Computed values

Calculations on Cl$_6$CoMo [P1, triclinic] with r2SCAN+U+rVV10 yield a volume of 23.6 Å^3/atom.